Calculated properties

Within transition-state theory on optB88-vdW//r2SCAN+rVV10 (no better than guessing on published processes), the initial uptake of bis(ethylcyclopentadienyl)ruthenium with no inhibitor on bare Rh(111) versus methylated amorphous SiO2 (a model of SiOCH), with 2.8 Si-CH3 and 1.4 OH per nm² (precursor at 10 Pa) (remark: r2SCAN+rVV10 missed its lab check on sticking probabilities; first steps on ideal surfaces, not a film's selectivity; one patch of a glass that a learned potential made; the slab may have a lower form; this approach missed its lab check on selectivity; uptake on Rh(111) may be too high; uptake on SiOCH may be too high) is found to have a log10[uptake rate on Rh(111) / uptake rate on SiOCH] at 250 °C of 14.7 and a log10[uptake rate on Rh(111) / uptake rate on SiOCH] at 350 °C of 12.4.